Computed values

formula  case  functional  remark  result
Cu$_2$O(100) model of the Cu native oxide, with 5.6 bridging OH sites per nm²  reaction O-H* + TiCl4 → O-TiCl3* + HCl, in-plane cell area 1.43 nm², pressure of the gas 10 Pa  transition-state theory on HSE06-D3(BJ)//r2SCAN+rVV10  r2SCAN+rVV10 missed its lab check on sticking probabilities; includes a rearrangement of the surface; other bonds change too; with estimated vibrations  log10 of the net rate per site in s⁻¹ at 150 °C, ignoring competing reactions 4.3; log10 of the net rate per site in s⁻¹ at 250 °C, ignoring competing reactions 4.2; log10 of the net rate per site in s⁻¹ at 350 °C, ignoring competing reactions 4.2; log10 of the net rate per site in s⁻¹ at 450 °C, ignoring competing reactions 4.1
a-HfO$_2$ with a surface OH coverage of 6.7 per nm²  reaction MoO2Cl2 → MoO2Cl* + Cl*, in-plane cell area 1.19 nm², pressure of the gas 10 Pa  transition-state theory on ωB97M-V//r2SCAN+rVV10  r2SCAN+rVV10 missed its lab check on sticking probabilities; a higher saddle may lie on the way; one patch of a glass that a learned potential made; other bonds change too; the product can fall back, so it assumes a further step that takes 1 s; the saddle may be that of another motion  log10 of the net rate per site in s⁻¹ at 150 °C, ignoring competing reactions -0.6; log10 of the net rate per site in s⁻¹ at 250 °C, ignoring competing reactions -0.4; log10 of the net rate per site in s⁻¹ at 350 °C, ignoring competing reactions -0.5; log10 of the net rate per site in s⁻¹ at 450 °C, ignoring competing reactions -2.1
a-Si$_3$N$_4$ with an areal density of 4.3 per nm² for NH$_2$ and 4.3 per nm² for NH  reaction Ru(tmm)(CO)3 → Ru(tmm)(CO)2* + CO (Ru(tmm)(CO)3 = tricarbonyl(trimethylenemethane)ruthenium) at a full inhibitor layer of methanesulfonic acid (bound by MeSO3H + NH2* → CH3SO3* + NH3; 3.4 per nm²), less one molecule per cell,, in-plane cell area 1.16 nm², pressure of the gas 10 Pa  transition-state theory on ωB97M-V//r2SCAN+rVV10  not checked against measurements; an unconfirmed saddle; its edge-sharing tetrahedra may be unusually reactive; one patch of a glass that a learned potential made; the slab has a lower form; with estimated vibrations  log10 of the net rate per site in s⁻¹ at 150 °C, ignoring competing reactions -13.4; log10 of the net rate per site in s⁻¹ at 250 °C, ignoring competing reactions -10.9; log10 of the net rate per site in s⁻¹ at 350 °C, ignoring competing reactions -9.2
a-TiO$_2$ with a surface OH coverage of 4.1 per nm²  reaction O-[C4H12NSi]* + HfCl4 → O-HfCl3* + [C4H12NSi]Cl* at a full inhibitor layer of bis(dimethylamino)dimethylsilane (bound by SiMe2(NMe2)2 + H* → SiC4H12N* + C2H7N; 2.0 per nm²), less one molecule per cell,, in-plane cell area 1.46 nm², pressure of the gas 10 Pa  transition-state theory on optB88-vdW//r2SCAN+rVV10  not checked against measurements; a higher saddle may lie on the way; one patch of a glass that a learned potential made; the product can fall back, so it assumes a further step that takes 1 s; with estimated vibrations  log10 of the net rate per site in s⁻¹ at 150 °C, ignoring competing reactions -11.5; log10 of the net rate per site in s⁻¹ at 250 °C, ignoring competing reactions -9.3; log10 of the net rate per site in s⁻¹ at 350 °C, ignoring competing reactions -7.9
bare Mo(110) slab  reaction [C2H5O]* + Mo(CO)6 → [C2H5O]Mo(CO)5* + CO at a full inhibitor layer of ethanol (bound by EtOH → C2H5O* + ½ H2; 5.9 per nm²), less one molecule per cell,, in-plane cell area 1.54 nm², pressure of the gas 10 Pa  transition-state theory on r2SCAN+rVV10  not checked against measurements; a structure isn't fully relaxed; an upper limit; from a constrained structure, not a true saddle; other bonds change too; the final products' energy is unknown; the reference layer relaxed to a lower form; the true top may be higher; with estimated vibrations  log10 of the net rate per site in s⁻¹ at 150 °C, ignoring competing reactions -39.0; log10 of the net rate per site in s⁻¹ at 250 °C, ignoring competing reactions -29.1; log10 of the net rate per site in s⁻¹ at 350 °C, ignoring competing reactions -22.3
bare Ru(0001) slab  reaction HfCp(OMe)3 → C8H13HfO3* + H* (by C-H scission; HfCp(OMe)3 = (cyclopentadienyl)trimethoxohafnium) at a full inhibitor layer of bis(dimethylamino)dimethylsilane (bound by SiMe2(NMe2)2 → SiC6H17N2* + ½ H2; 1.9 per nm²), less one molecule per cell,, in-plane cell area 1.57 nm², pressure of the gas 10 Pa  transition-state theory on r2SCAN+rVV10  not checked against measurements; assumes that the H is carried off; with estimated vibrations  log10 of the net rate per site in s⁻¹ at 150 °C, ignoring competing reactions 4.1; log10 of the net rate per site in s⁻¹ at 250 °C, ignoring competing reactions 4.1; log10 of the net rate per site in s⁻¹ at 350 °C, ignoring competing reactions 3.7
amorphous Ta2O5 with 4.7 OH per nm²  reaction O-H* + MoO2Cl2 → O-MoO2Cl* + HCl at a full inhibitor layer of butylphosphonic acid (bound by BuPO3H2 + OH* → PC4H10O3* + H2O; 4.7 per nm²), less one molecule per cell,, 1.27 nm² cell, gas at 10 Pa  transition-state theory on HSE06-D3(BJ)//r2SCAN+rVV10  not checked against measurements; one patch of a glass that a learned potential made; the reference layer relaxed to a lower form; the slab has a lower form; with estimated vibrations  log10 of the net rate per site in s⁻¹ at 250 °C, ignoring competing reactions -7.0; log10 of the net rate per site in s⁻¹ at 400 °C, ignoring competing reactions -5.6; log10 of the net rate per site in s⁻¹ at 550 °C, ignoring competing reactions -4.7
bare W(110) slab  reaction [CH3S]* + HfCl4 → Cl* + [CH3S]HfCl3 at a full inhibitor layer of methanethiol (bound by MeSH → CH3S* + ½ H2; 8.1 per nm²), in-plane cell area 1.48 nm², pressure of the gas 10 Pa  transition-state theory on rev-vdW-DF2//r2SCAN+rVV10  not checked against measurements; from a constrained structure, not a true saddle; the final products' energy is unknown; with estimated vibrations  log10 of the net rate per site in s⁻¹ at 150 °C, ignoring competing reactions -21.8; log10 of the net rate per site in s⁻¹ at 250 °C, ignoring competing reactions -17.9; log10 of the net rate per site in s⁻¹ at 350 °C, ignoring competing reactions -15.2
amorphous SiO$_2$ with a methylated surface, used as a model of SiOCH, having 2.8 Si-CH$_3$ and 1.4 OH per square nanometer  reaction O-H* + Si(nPr)Cl3 → O-Si(nPr)Cl2* + HCl (Si(nPr)Cl3 = trichloro(propyl)silane), in-plane cell area 1.45 nm², pressure of the gas 10 Pa  transition-state theory on r2SCAN+rVV10  this method missed its lab check on sticking probabilities; one patch of a glass that a learned potential made; the slab may have a lower form  log10 of the net rate per site in s⁻¹ at 150 °C, ignoring competing reactions -8.4; log10 of the net rate per site in s⁻¹ at 250 °C, ignoring competing reactions -7.2; log10 of the net rate per site in s⁻¹ at 350 °C, ignoring competing reactions -6.4; log10 of the net rate per site in s⁻¹ at 450 °C, ignoring competing reactions -5.8
bare Cu(111) slab  reaction RuO4 → RuO4* (between the inhibitors) at a full inhibitor layer of butanoic acid (bound by nPrCOOH → C4H7O2* + ½ H2; 6.1 per nm²), less one molecule per cell,, in-plane cell area 1.48 nm², pressure of the gas 10 Pa  transition-state theory on rev-vdW-DF2//r2SCAN+rVV10  not checked against measurements; from a constrained structure, not a true saddle; the adsorbed precursor is ionized, so this holds only at about one per cell; the inhibitors move aside, over an unknown barrier; the top may be a constrained point on the way into the layer; with estimated vibrations  log10 of the net rate per site in s⁻¹ at 150 °C, ignoring competing reactions 3.2; log10 of the net rate per site in s⁻¹ at 250 °C, ignoring competing reactions 2.7; log10 of the net rate per site in s⁻¹ at 350 °C, ignoring competing reactions 2.4
a-Al$_2$O$_3$ with a surface OH coverage of 7.2 per nm²  reaction O-H* + MoO2Cl2 → O-MoO2Cl* + HCl at a full inhibitor layer of 1-octanethiol (bound by OctSH + OH* → C8H17S* + H2O; 4.5 per nm²), in-plane cell area 1.11 nm², pressure of the gas 10 Pa  transition-state theory on rev-vdW-DF2//r2SCAN+rVV10  not checked against measurements; an unconfirmed saddle; one patch of a glass that a learned potential made; the separated products may be too high; the slab has a lower form; with estimated vibrations  log10 of the net rate per site in s⁻¹ at 250 °C, ignoring competing reactions -15.3; log10 of the net rate per site in s⁻¹ at 400 °C, ignoring competing reactions -11.9; log10 of the net rate per site in s⁻¹ at 550 °C, ignoring competing reactions -9.8
bare Pt(111)  reaction RuCp2 → Ru(C5H5)* + C5H5* (RuCp2 = bis(cyclopentadienyl)ruthenium), 1.07 nm² cell, gas at 10 Pa  transition-state theory on rev-vdW-DF2//r2SCAN+rVV10  this method missed its lab check on sticking probabilities; a higher saddle may lie on the way; crowded by its periodic images; its electronic state is in doubt; the adsorbed molecule has a nearly broken bond  log10 of the net rate per site in s⁻¹ at 150 °C, ignoring competing reactions 4.2; log10 of the net rate per site in s⁻¹ at 250 °C, ignoring competing reactions 4.0; log10 of the net rate per site in s⁻¹ at 350 °C, ignoring competing reactions 3.5; log10 of the net rate per site in s⁻¹ at 450 °C, ignoring competing reactions 1.8
bare C54-TiSi2(001)  reaction [C6H6N]* + HfCl4 → Cl* + [C6H6N]HfCl3 at a full inhibitor layer of aniline (bound by aniline → C6H6N* + H*; 4.5 per nm²), less one molecule per cell,, 1.57 nm² cell, gas at 10 Pa  transition-state theory on optB88-vdW//r2SCAN+rVV10  not checked against measurements; from a constrained structure, not a true saddle; the products lie above the transition state; the slab has a lower form; with estimated vibrations  log10 of the net rate per site in s⁻¹ at 150 °C, ignoring competing reactions -1.3; log10 of the net rate per site in s⁻¹ at 250 °C, ignoring competing reactions -0.1; log10 of the net rate per site in s⁻¹ at 350 °C, ignoring competing reactions 0.5
bare TiN(100)  reaction phenol → C6H5O* + H* (by C-H scission, on the surface's metal atoms), 1.16 nm² cell, gas at 10 Pa  transition-state theory on r2SCAN+rVV10  this method missed its lab check on sticking probabilities; assumes that the H is carried off; with estimated vibrations  log10 of the net rate per site in s⁻¹ at 150 °C, ignoring competing reactions -4.1; log10 of the net rate per site in s⁻¹ at 250 °C, ignoring competing reactions -3.4; log10 of the net rate per site in s⁻¹ at 350 °C, ignoring competing reactions -2.9; log10 of the net rate per site in s⁻¹ at 450 °C, ignoring competing reactions -2.6
bare Co(0001) slab  reaction BuPO3H2 → C4H10O3P* + H* (by C-H scission; BuPO3H2 = butylphosphonic acid), in-plane cell area 1.47 nm², pressure of the gas 10 Pa  transition-state theory on optB88-vdW//r2SCAN+rVV10  r2SCAN+rVV10 missed its lab check on sticking probabilities; assumes that the H is carried off; with estimated vibrations  log10 of the net rate per site in s⁻¹ at 150 °C, ignoring competing reactions 3.0; log10 of the net rate per site in s⁻¹ at 250 °C, ignoring competing reactions 2.8; log10 of the net rate per site in s⁻¹ at 350 °C, ignoring competing reactions 2.0; log10 of the net rate per site in s⁻¹ at 450 °C, ignoring competing reactions 1.5
amorphous Si$_2$N$_2$O functionalized with NH$_2$ at 1.7/nm², OH at 3.4/nm² and NH at 3.4/nm²  reaction N-H* + SnCl4 → N-SnCl3* + HCl, in-plane cell area 1.18 nm², pressure of the gas 10 Pa  transition-state theory on HSE06-D3(BJ)//r2SCAN+rVV10  r2SCAN+rVV10 missed its lab check on sticking probabilities; a higher saddle may lie on the way; an upper limit; its edge-sharing tetrahedra may be unusually reactive; one patch of a glass that a learned potential made; the slab has a lower form  log10 of the net rate per site in s⁻¹ at 150 °C, ignoring competing reactions 2.8; log10 of the net rate per site in s⁻¹ at 250 °C, ignoring competing reactions 3.0; log10 of the net rate per site in s⁻¹ at 350 °C, ignoring competing reactions 2.5; log10 of the net rate per site in s⁻¹ at 450 °C, ignoring competing reactions 2.0